First-principles data

Ru₂NaK₃O₈ (C2/c) by HSE06 → computed least direct gap 2.47 eV